DFT results

NiTa₂F₁₂ in P1̄ by r²SCAN+U+rVV10 → m*h (4° off [11̄0]) 7.5 m_0, effective hole mass mh parallel to [110] 32 m_0
C₁₂H₈N₄O₁₄Pr₂ in C2/c by r²SCAN+rVV10 → mh at 6° to [001] 2.5 m_0, hole eff. mass (b direction) 4.4 m_0, hole mass 6° off the bc-plane normal 10 m_0